Calculated properties

r2SCAN+rVV10 predicts that one NO molecule in porous OSG low-k dielectric (SiCOH) with Si:CH3 = 3:2 (represented by Si27C18O45H54) (at the transition state in the bottleneck of one simulation cell, centered 2.99 Å from the nearest atom of the unperturbed glass, shortest contact N···H 2.86 Å) (remark: the glass is a bond-switching model; the search can miss sites where the gas takes an electron or reacts; a lower path may be missing; the top is approximate, as no saddle converged) has a Bader charge of the molecule of 0.00 e, a share of the free molecule's spin that stays on it of 0.99, a bond length in the molecule of 1.165 Å, a largest displacement of an atom of the glass of 0.08 Å and a strain energy of the glass of 0.00 eV.
r2SCAN+rVV10 predicts that one triplet O2 molecule in SiOₓ (amorphous, x = 1.75, cell formula Si40O70) (at rest in the lowest-energy site of one cell, centered 3.19 Å from the nearest atom of the pristine glass, shortest O–O contact 3.10 Å) (remark: the glass is a bond-switching model; the search can miss sites where the gas takes an electron or reacts) has a Bader charge of the molecule of -0.01 e, a share of the free molecule's spin that stays on it of 0.99, a bond length in the molecule of 1.225 Å, a largest displacement of an atom of the glass of 0.02 Å and a strain energy of the glass of 0.00 eV.
r2SCAN+rVV10 predicts that one N2 molecule in vitreous TiO2 (at one cell's bottleneck, in a ring of 5 Ti and 5 O atoms, centred 1.59 Å from the nearest atom of the undisturbed glass, closest contact N to O 2.25 Å, at the transition state) (remark: a learned potential made the glass; bonds of the glass change) has a Bader charge of the molecule of -0.10 e, a bond length in the molecule of 1.125 Å, a largest displacement of an atom of the glass of 0.82 Å and a strain energy of the glass of 1.50 eV.
r2SCAN+rVV10 predicts that one H2 molecule in vitreous As2Se3 (static geometry at the minimum-energy site of one simulation cell, centre 3 Å from the closest atom of the guest-free glass, closest contact H···Se = 3.00 Å) (remark: a learned potential made the glass) has a Bader charge of the molecule of -0.02 e, a bond length in the molecule of 0.749 Å, a largest displacement of an atom of the glass of 0.10 Å and a strain energy of the glass of 0.01 eV.
r2SCAN+rVV10 gives one triplet O2 molecule in vitreous HfO2 (static geometry at the minimum-energy site of one simulation cell, centre 2.48 Å from the closest atom of the guest-free glass, closest contact O···Hf = 2.45 Å) (remark: a learned potential made the glass; the search can miss sites where the gas takes an electron or reacts) a Bader charge of the molecule of -0.13 e, a share of the free molecule's spin that stays on it of 0.93, a bond length in the molecule of 1.229 Å, a largest displacement of an atom of the glass of 0.13 Å and a strain energy of the glass of 0.15 eV.
r2SCAN+rVV10 predicts that one triplet O2 molecule in amorphous Y2Si2O7 (at one cell's bottleneck, centred 1.75 Å from the nearest atom of the undisturbed glass, closest contact O to O 2.23 Å, at the transition state) (remark: a learned potential made the glass; bonds of the glass change; the search can miss sites where the gas takes an electron or reacts; what the saddle joins is unconfirmed; the barrier is only a lower bound for its path; the gas is partly an ion, which semilocal DFT favours; some of the gas's spin passes to the glass; one of the path's saddles is unconfirmed, so the barrier may be too low; a lower path may be missing) has a Bader charge of the molecule of -0.39 e, a share of the free molecule's spin that stays on it of 0.79, a bond length in the molecule of 1.265 Å, a largest displacement of an atom of the glass of 0.87 Å and a strain energy of the glass of 1.53 eV.
r2SCAN+rVV10 predicts that one NO molecule in a-SiO2 with a low mass density (at one cell's bottleneck, in a ring of 8 Si and 8 O atoms, centred 2.39 Å from the nearest atom of the undisturbed glass, closest contact N to O 2.58 Å, at the transition state) (remark: the glass is a bond-switching model; the search can miss sites where the gas takes an electron or reacts) has a Bader charge of the molecule of -0.02 e, a share of the free molecule's spin that stays on it of 0.97, a bond length in the molecule of 1.167 Å, a largest displacement of an atom of the glass of 0.33 Å and a strain energy of the glass of 0.18 eV.
r2SCAN+rVV10 gives one H2 molecule in vitreous La2Si2O7 (at one cell's bottleneck, in a ring of 3 La, 2 Si and 5 O atoms, centred 1.97 Å from the nearest atom of the undisturbed glass, closest contact H to O 1.99 Å, at the transition state) (remark: a learned potential made the glass; bonds of the glass change; the barrier is only a lower bound for its path; a lower path may be missing) a Bader charge of the molecule of -0.02 e, a bond length in the molecule of 0.763 Å, a largest displacement of an atom of the glass of 1.02 Å and a strain energy of the glass of 0.89 eV.
r2SCAN+rVV10 gives one H2 molecule in vitreous In2O3 (static geometry at the minimum-energy site of one simulation cell, centre 2.63 Å from the closest atom of the guest-free glass, closest contact H···O = 2.37 Å) (remark: a learned potential made the glass; for the intact gas, which may also react with the glass) a Bader charge of the molecule of -0.02 e, a bond length in the molecule of 0.756 Å, a largest displacement of an atom of the glass of 0.05 Å and a strain energy of the glass of 0.01 eV.
r2SCAN+rVV10 gives one N2 molecule in vitreous Zr2Al2O7 (at one cell's bottleneck, in a ring of 1 Al, 3 Zr and 4 O atoms, centred 1.84 Å from the nearest atom of the undisturbed glass, closest contact N to O 2.18 Å, at the transition state) (remark: a learned potential made the glass; bonds of the glass change; for the intact gas, which may also react with the glass; the gas is partly an ion, which semilocal DFT favours; the barrier is only a lower bound for its path; a lower path may be missing) a Bader charge of the molecule of -0.30 e, a bond length in the molecule of 1.131 Å, a largest displacement of an atom of the glass of 0.76 Å, a strain energy of the glass of 1.60 eV and a strain energy that stays once the gas is removed of 0.16 eV.
r2SCAN+rVV10 gives one triplet O2 molecule in amorphous Hf2Si2O5N2 (at one cell's bottleneck, centred 1.23 Å from the nearest atom of the undisturbed glass, closest contact O to Hf 2.16 Å, at the transition state) (remark: a learned potential made the glass; bonds of the glass change; the search can miss sites where the gas takes an electron or reacts; for the intact gas, which may also react with the glass; what the saddle joins is unconfirmed; the gas is partly an ion, which semilocal DFT favours; some of the gas's spin passes to the glass; the top is approximate, as no saddle converged) a Bader charge of the molecule of -0.76 e, a share of the free molecule's spin that stays on it of 0.46, a bond length in the molecule of 1.351 Å, a largest displacement of an atom of the glass of 1.53 Å and a strain energy of the glass of 4.40 eV.